* tungsten monocarbide (space group P-6m2), F trapped at a vacancy of W, F coordinated by 2 W and 6 C, vacancy formation energy included, F referenced to F2 gas and removed W to elemental W: PBEsol on rescaled r2SCAN geometries (remark: not checked against measurements) solution energy without ZPE correction 5.72 eV, heat of solution with the ZPE correction calculated in r2SCAN 5.77 eV
* gaseous Si(CH2SiMe3)Cl3, name: trichloro(trimethylsilylmethyl)silane: G0W0@ωB97X-D3(BJ)//ωB97X-D3(BJ) negative of the energy of occupied level 13 relative to vacuum, counted from the highest, degenerate levels grouped 16.0 eV, negative of the energy of occupied level 14 relative to vacuum, counted from the highest, degenerate levels grouped 17.4 eV
* anatase TiO2(001) hydroxylated to 4.7 terminal OH groups/nm², surface Ti atom (bonded to 5 O, and to O of the adsorbate; 1.6 Å below the adsorbate-free surface's top heavy atom) beside intact adsorbed MeCHO, areal coverage of 0.78 per square nanometer: r2SCAN+rVV10 (remark: the real surface's full reconstruction is left out; at best metastable, as a reacted form is lower) min. Ti-O bond distance 1.82 Å, largest bond length d(Ti–O) 1.98 Å, r(Ti_surf–O_ads) 2.30 Å
* Li-P co-doped wurtzite AlN with 16.7% Li and 16.7% P on the cation sites, zero stress, single Al32Li8P8N48 SQS, homogeneous polarization switching via the nonpolar h-BN-like phase: DFT (PBEsol) (remark: the same calculation in r2SCAN+rVV10 missed its lab check; real films switch at far lower fields) Ec,int from the path's maximum slope, forward direction 19.1 MV/cm, intrinsic switching field from the maximum slope of the energy path, backward 22.5 MV/cm
* tetragonal strontium titanium trioxide (space group I4/mcm), Au substitutional on Ti (AuTi), total spin moment of 1 μB in the 0 charge state and 0 μB in the -1 charge state: DD-r2SCAN (remark: one charge is never the lowest (negative U); depends on the cell's size; may include a distortion of the host itself; such barriers missed their lab check, and real ones can be far lower) classical thermal barrier for electron capture from the 1D configuration-coordinate model, starting charge state 0 0.05 eV, nonradiative electron capture barrier in the Marcus approximation, charge state 0 before capture 0.05 eV, classical thermal barrier for hole capture from the 1D configuration-coordinate model, starting charge state -1 0.22 eV, Marcus activation energy for hole capture by the defect in charge state -1 0.14 eV
* the reaction BH3* → BH2* + H* on Ru(0001) precovered with 6.9 Cl per nm², 1.02 nm² cell: rev-vdW-DF2 (remark: this method missed its lab check on clean surfaces' barriers; the saddle has no imaginary mode on a rigid slab; any barrier to entering the layer is left out; the saddle is mainly another motion than the bond's breaking) transition-state energy relative to the gas-phase reactant -1.44 eV
* thermal atomic layer deposition of NiAl from Ni(CO)4 followed by Al(C2H5)3 on the mixed Al/Ni-terminated NiAl(110) surface, doses: 10 Pa for 2 s then 100 Pa for 10 s, with 5 s purges: a mean-field microkinetic model on r2SCAN+rVV10//rev-vdW-DF2 (worse than guessing on published processes) (remark: this model missed its lab check; growth from the precursor alone may be false; the model has no sink for the precursor's carbon, so any that stays limits growth; unlimited, CVD-like growth from an endless supply of gas, off the film's composition, with solid C favoured) net Ni deposition per ALD cycle at 100 °C 3.3 atoms/nm², net Ni deposition per ALD cycle at 200 °C 180 atoms/nm², net Al deposition per ALD cycle at 300 °C 0.54 atoms/nm², net Ni deposition per ALD cycle at 300 °C 2600 atoms/nm²
* V atom inserted into amorphous Ta50Si20N30, largest interstitial voids as initial sites, relaxed, arithmetic mean over sites: RPBE on r2SCAN geometries (remark: the same calculation in r2SCAN missed its lab check; a learned potential made the glass; single hops understate the barrier to diffusion) smallest single-jump activation barrier 1.39 eV
* zincblende Ge0.5Si0.5, vanadium substitutional on Si: DD-RSH-CAM (remark: this method missed its lab check) most positive stable charge 0.00 e, lowest value of q among the stable charge states -1 e
* gallium mononitride, Al substitutional on Ga complexed with a Zn substitutional on Ga (AlGa–ZnGa), charge 0, spin 1/2, about C1 symmetry, nucleus: Ga with 4 N at 1.95 Å, 5.04 Å from the atom with the most spin: HSE06 hybrid DFT (remark: the isotropic part lacks core polarization) gallium-69 contact hyperfine constant -16.2 MHz, axial hyperfine coupling constant b of ⁶⁹Ga (with A∥ = a + 2b) 2.72 MHz
* charge-neutral 180° domain wall in single-layer PbGeS2 of the SnS type, Ge and S above and Pb and S below, started on a row with a lower metal, two walls per 6 cells: DFT-LDA (remark: not checked against measurements; the wall may be at a saddle, and functionals differ widely) domain-wall energy per unit length (negative when stripes are favoured) 40.02 meV/Å, peak polar displacement between the walls normalised to that of the uniformly polarised layer 1.05
* LaAlO3 glass, reaction Al-O + HCl → Al-Cl + H-O of one molecule with one Al-O bond, one representative site: d(Al–O) = 1.79 Å, attacked Al neighbors 4 O, leaving O neighbors 2 Al + 1 La, ∠Al–O–X = 93°, 126° from this bond: r2SCAN+rVV10 (remark: a learned potential made the glass; other bonds change too; the molecule falls apart with no barrier; the attacked bond doesn't fully break) change in zero-point energy on reaction (from the free molecule and the empty glass) 0.16 eV